Computed values

We ran r²SCAN on Ti₂GeC MAX phase [P6₃/mmc, No. 194] and found that its electrical resistivity of a square nanowire 8 nm wide at 300 K (r2SCAN, with any SOC correction) is 27.7 μΩ cm, its r2SCAN Drude scattering time τ of electrons at 300 K, including any SOC correction is 12.1 fs, its phonon contribution to the resistivity at 77 K from Ziman's formula with the r2SCAN functional and any spin-orbit coupling (SOC) correction is 2.33 μΩ cm, its bare plasma frequency from the r2SCAN functional, after any correction for spin-orbit effects is 4.69 eV, its relative increase in electron-phonon resistivity with temperature at 300 K in r²SCAN (spin-orbit correction included, if any) is 0.402 % per K and its ratio of the largest to the smallest principal resistivity is 1.37.